B3BaLiN6Sr3 [R-3m] / PET-OMAD-S (machine-learned potential) / elastic Debye temperature θ_D 469.2 K